Simulation summary

| Crystal | Symmetry | Case | Method | Remark | Result |
|---|---|---|---|---|---|
| Zn_1 on Rh(100) | - | - | transition-state theory on r²SCAN+rVV10 | this method missed its lab check on barriers; the program warned about an electronic state | jump rate per path along the easiest diffusion direction at 25 °C 28 s⁻¹; jump rate per path along the easiest diffusion direction at 100 °C 4900 s⁻¹; jump rate per path along the easiest diffusion direction at 250 °C 1.8e+06 s⁻¹; jump rate per path along the easiest diffusion direction at 400 °C 4.6e+07 s⁻¹ |
| substitutional F at the O site in a-InGaZnO with In:Ga:Zn = 10:1:1 | - | at an O site originally bonded to In at 2.07 Å, In at 2.10 Å, In at 2.16 Å | DD-PBE0 | a learned potential made the glass; not checked against measurements; one site in one model | Fermi level, counted upwards from the conduction band minimum, at which the ion takes two electrons and parts into a neutral O vacancy and a distant ion (charge +1) 0.68 eV |
| α-cristobalite SiO2(101) slab bearing 4.9 single silanols (≡Si-OH) per square nanometer of surface | - | band of the O-H stretch of weakly hydrogen-bonded OH bonded to Si (the higher in wavenumber of 2 such; 3 modes per cell) at the reacting site before the step O-HfCl3* + Me2NNH2 → O-HfCl2(NHNMe2)* + HCl (earlier: HfCl4 binds at O-H and loses Cl as HCl), 1.6 nm² cell | r²SCAN+rVV10 | such values missed their lab check in r2SCAN+rVV10 | lowest harmonic normal-mode frequency within the band 3761 cm^-1; harmonic vibrational frequency of the band's highest mode 3783 cm^-1 |
| adsorbate-free Mo(110) | - | band of the bend of CH bonded to two C and two Mo (mixed with the C-C stretch of CH bonded to two C and Mo; the highest in wavenumber of 7 such; one mode per cell) at the reacting site before the step C5H5* + H* → CpH (earlier: CpH dissociates at a bond to H), 1.1 nm² cell | r²SCAN+rVV10 | such values missed their lab check in r2SCAN+rVV10 | harmonic frequency 1357 cm^-1; ν̃_harm with H replaced by ²H 1233 cm^-1 |
| amorphous indium gallium zinc oxide with an atomic ratio of In:Ga:Zn = 2:1:3 | - | O atom (bonded to 2 In and 2 Zn; 2.66 Å from the defect) at interstitial H (charge -1; as H on metal; nearest metals Zn at 1.7 Å, Zn at 1.9 Å, Zn at 2.5 Å, Zn at 2.8 Å and Zn at 3.1 Å) | DFT (r2SCAN) | not checked against measurements; a learned potential made the glass; usually not the lowest form at this charge; includes a lasting rearrangement of the glass; without the cell's charged background, about 0.2 eV higher per unit of positive charge; with the core hole its sign may differ | O 1s binding energy shift without final-state effects, relative to the O average in the defect-free film -0.27 eV; ΔEB(O 1s, initial state) with respect to the same site in the defect-free cell -0.37 eV |
| InGaZnO4 (space group R3m) with 6.25% W substitution on the Ga sublattice (7.7×10²⁰ cm⁻³) | - | crystal with Ga and Zn in separate layers, periodic array of neutral dopants, at the undoped r2SCAN lattice, site symmetry 3m, no spin-orbit coupling | TASK on r²SCAN geometries | the same calculation in HSE06 missed its lab check; another form is close in energy, and other methods may prefer it | Moss–Burstein shift from rigid-band filling of the pure host to the same electron concentration 0.922 eV; m*e,opt of the undoped host in the RBA at matched carrier density 0.402 mₑ; unscreened plasma frequency ħω_p (rigid-band model of the undoped host, same electron density) 1.62 eV |
| amorphous In-Ga oxide (In:Ga = 1:2) | - | O atom (bonded to 4 In; 3.53 Å from the defect) at interstitial H (charge -1; as a hydroxyl; nearest metals Ga at 2.4 Å, Ga at 2.5 Å, Ga at 2.6 Å, Ga at 2.6 Å and In at 2.8 Å) | HSE06 on r²SCAN geometries | such values missed their lab check; a learned potential made the glass; metals trap two of the electrons, and in HSE06 such forms are almost never as stable as charge +1; includes a lasting rearrangement of the glass | ¹⁷O quadrupolar coupling constant C_Q 3.54 MHz |
| bixbyite In2O3 | Ia-3 | Ti on In's site next to Zn on In's site, in its lowest form at each charge | hybrid DFT (HSE06) | not checked against measurements | formation energy change ΔE_form of the defect in charge state 0 for a -1.5% hydrostatic change in cell volume -167 meV; formation energy change ΔE_form of the defect in charge state 0 for a +1.5% hydrostatic change in cell volume 152 meV; ΔEf at -2% biaxial strain in the (001) plane, lowest-energy defect orientation, q = 0 -251 meV; ΔEf at +2% biaxial strain in the (001) plane, lowest-energy defect orientation, q = 0 165 meV; strain-induced shift in formation energy for the lowest-energy defect orientation, uniaxial stress along [110], -1% strain, q = 0 -68 meV; strain-induced shift in formation energy for the lowest-energy defect orientation, uniaxial stress along [110], +1% strain, q = 0 13 meV |
| N on O's site with added H near the interface of amorphous Al2O3 on amorphous InGaZnO4 | - | 2.7 Å into the amorphous InGaZnO4 from interface 2 | HISS | one site in one model; the defect moves or rebonds away from this site; an unsure charge correction; the passivant doesn't stay bonded at the defect; a nearby site is lower; a lower state of another sort isn't counted; includes a wider rearrangement of the stack; not checked against measurements | H binding energy at fixed charge state q = +5 (free-atom reference, positive = bound) 3.57 eV; H binding energy with EF at the valence band edge of a-InGaZnO4 (free-atom reference, positive = bound) 5.55 eV; binding energy Eb referenced to an isolated H atom, positive for a bound state, for the Fermi level at the middle of the amorphous InGaZnO4 band gap 3.63 eV |
| beta-Ga2O3 | C2/m | complex of a missing Ga atom and a F substitutional on O, on the Ga site with 4 O neighbours at a mean 1.84 Å and the O site with 3 Ga neighbours at a mean 1.91 Å, net spin 3 μB at charge +1 and 2 μB at charge 0, in a metastable form at charge +1 | HISS | the carrier changes its orbital on the way; from an extrapolated curve; such barriers missed their lab check, and real ones can be far lower | classical electron capture barrier at charge +1 from the configuration coordinate diagram 1.62 eV |
| the reaction Al(CH3)2Cl* → Al(CH3)Cl* + CH3* on Al/Ni-terminated NiAl(110) precovered with 22.4 Ni per nm² | - | 0.94 nm² cell | rev-vdW-DF2 | this method missed its lab check on clean surfaces' barriers; the surface itself rearranges | transition-state energy referenced to the vapour-phase reactant -2.22 eV; ETS(covered) − ETS(clean), both relative to the gas phase -1.34 eV |
| wurtzite AlN | P63mc | Os on Al's site, charge -1, spin 1, about C3v symmetry | DD-PBE0 on HSE06 geometries | - | total spin-up minus spin-down population of the Al atoms 0.20 electrons; total spin-up minus spin-down population of the N atoms 0.47 electrons; total spin-up minus spin-down population of the Os atoms 1.33 electrons |
| amorphous InGaZnO4 generated with a cooling rate of 3 K/ps | - | In atom (bonded to 6 O; 3.65 Å from the defect) at an O vacancy with one H 2.3 Å away (charge -1; as H on metal; the missing O was bonded to 2 In and 1 Ga; the metals nearest to the vacant site are Ga at 1.4 Å, In at 1.8 Å, In at 2.2 Å, Ga at 3.3 Å and Zn at 3.5 Å) | DFT (r2SCAN) | such values missed their lab check, which had only other elements; a learned potential made the glass; metals trap two of the electrons, and in HSE06 such forms are almost never as stable as charge +1 | C_Q (e²qQ/h) of ¹¹⁵In 226 MHz; η (EFG) 0.34 |
| zircon (ZrSiO4) | - | Ru substitutional on Zr | r²SCAN with HSE06 band edges | less sure for a partly filled d or f shell; the host's gap may be too narrow | (1−/2−) level relative to the valence band maximum 4.85 eV; (1−/2−) level's depth below the conduction band minimum 1.60 eV |
| Y at the coincidence interface between Cu(111) and bcc Ta(110) | - | substituting on the most compressed Cu site, one solute atom per 0.78 nm², matched at 14:10 surface cells, rotated by 10.2°, Ta strained by 3.1% and -2.7% | DFT (r2SCAN) | not checked against measurements; an idealized interface, with no sites tried inside the Ta | segregation energy from substitutional solution in bulk copper (negative when the solute is bound) 0.18 eV |
| Al–Cl bond cleavage in surface-bound Al(N(CH3)2)2Cl, giving adsorbed Al(N(CH3)2)2 and adsorbed Cl, on Al-terminated D023 ZrAl3(110) | - | - | rev-vdW-DF2 | this method missed its lab check | barrier height from the adsorbed reactant to the transition state 0.28 eV; transition-state energy referenced to the vapour-phase reactant -2.73 eV |